Q: What does r2SCAN+rVV10 give for the reaction O-BCl(OH)* + H2O → O-B(OH)2* + HCl (co-reactant's ligand exchange; following O-H* + BCl3 → O-BCl2* + HCl and then O-BCl2* + H2O → O-BCl(OH)* + HCl; the grafted B is bonded to one O of the surface) on (101) face of α-cristobalite (SiO2) bearing 4.9 single silanols (≡Si–OH) per square nanometre (periodic cell with a 1.63 nm² cross section)?
A: The TS bond length of the new B-O bond is 1.46 angstrom, the TS bond length of the new H-O bond is 1.24 angstrom, the TS bond length of the new H-Cl bond is 1.76 angstrom, the interatomic O-H distance at the TS for the shorter of two bonds that break is 1.07 angstrom, the transition-state O-H bond length, longer of the two bonds broken is 1.18 angstrom and the saddle-point distance R(B···Cl) of the bond broken in the reaction is 2.91 angstrom.